Computed values

compound; space group; system; theory; remark; surface energy [J/m^2]
Cu2SiSe4; I-42m; (101) surface, film thickness 9.5 Å; HSE06; doubtful: it includes the strain energy of another functional's geometry; 0.18
Al5P2As2Sb; R3m; (11-20) surface, film thickness 8.0 Å; revTPSS; doubtful: it includes the strain energy of another functional's geometry; 0.67
Ta5Mo; Cmmm; (010) surface, film thickness 20.8 Å; r2SCAN; -; 2.69
LaO2; C2/m; (010) surface, film thickness 4.1 Å; PET-OMAD-S+D3(BJ) (machine-learned potential); -; 0.84
ZrB12; Fm-3m; (001) surface, film thickness 11.0 Å; PBEsol; -; 3.98
HgP2; P4_32_12; (001) surface, film thickness 4.9 Å; LDA; doubtful: it includes the strain energy of another functional's geometry; 0.57
Cu3Sn; P6_3/mmc; (11-20) surface, film thickness 11.0 Å; r²SCAN+SOC; doubtful: it includes the strain energy of another functional's geometry; 1.11
TaNb2Si6; C222; (001) surface, film thickness 6.6 Å; r2SCAN; -; 2.36
Zr2S; P-3m1; (11-20) surface, film thickness 7.0 Å; r²SCAN+SOC; -; 1.75
Ti4Ag3; I4/mmm; (110) surface, film thickness 4.1 Å; PET-OMat-S (machine-learned potential); -; 1.49
ordered AgTe0.5S0.5; Cmc2_1; (100) surface, film thickness 4.4 Å; PBEsol; -; 0.30
ordered Hg0.5Zn0.5S; Pmc2_1; (010) surface, film thickness 13.8 Å; SevenNet-l3i5 (machine-learned potential); -; 0.19